Crystal, Space group, System, Method, Remark, Result, measured
simple cubic germanium, -, -, PBEsol, -, calculated band gap 0.00 eV, -
orthorhombic TiNbB2, Amm2, -, MACE-MPA-0 (machine-learned potential), -, enthalpy of formation -0.85 eV/atom, -
Ru5Pt, P-6m2, "neutral Ru vacancy (site 3 of 3), under +1.5% of biaxial strain in the (0001) plane, 24-atom cell", r²SCAN+SOC, -, density of states within about 0.4 eV of the Fermi energy 1.114 states/eV per atom, -
OsAl2, I4/mmm, "neutral Al vacancy, under -1.6% of biaxial strain in the (001) plane, 27-atom cell, Os-rich", PBEsol, doubtful: it includes the strain energy of another functional's geometry, formation energy E_f 2.60 eV, -
cubic K2PtBr6, Fm-3m, "(111) surface, 5.8 Å film", PBE, -, "calculated direct gap E_g,dir 1.614 eV", -
tetragonal Li2Ga2SiGe, P-4m2, -, r²SCAN, -, bulk elastic modulus 62 GPa, -
rutile-type silicon dioxide, -, "(100) surface plane, 6.3 Å thick film", HSE06@PBE, -, ionization energy 10.09 eV, SiO2 (amorphous): ionisation energy = 9.4 eV
tetragonal MoAs2 (molybdenum diarsenide), I4/mmm, "neutral point defect H(i), periodic cell with 27 atoms", PBE+D3(BJ), -, density of states within about 0.4 eV of the Fermi energy 0.633 states/eV per atom, -
Mo4SSe7, P3m1, -, HSE06, -, calculated maximum bandgap in the neighbourhood of the Fermi energy 1.120 eV; calculated HOMO-LUMO gap 1.120 eV, -
zinc-blende tin carbide, -, -, PBEsol, -, calculated maximum bandgap in the neighbourhood of the Fermi energy 0.596 eV; calculated HOMO-LUMO gap 0.596 eV, -
monoclinic ordered Sn0.5Si0.5O2, P2_1, "neutral point defect V(O) (site 2 of 4), periodic cell with 24 atoms", mBJ, -, calculated maximum bandgap in the neighbourhood of the Fermi energy 4.530 eV; calculated HOMO-LUMO gap 4.530 eV, -
monoclinic InGaSeTe, Cm, "freestanding sheet, 2-layer", r²SCAN, -, calculated band gap 1.14 eV, -
SnSi2CGe2, P1, "Bi substituting for Sn (next to 2 C and 2 Ge), 1 in 6", RPBE, -, density of states within about 0.4 eV of the Fermi energy 0.144 states/eV per atom, -
orthorhombic Ag3PS4 (silver tetrathiophosphate), Pmn2_1, "(100) surface plane, 7.5 Å thick film", r²SCAN, -, ionization energy 5.88 eV, -
trigonal CdGeN2 (cadmium germanium nitride), P3m1, -, PBEsol, -, V/N 13.4 Å^3/atom, -
monoclinic Ni2Cu5, C2/m, "(100) surface plane, 11.9 Å thick film", AM05, doubtful: it includes the strain energy of another functional's geometry, surface formation energy 2.55 J/m2, -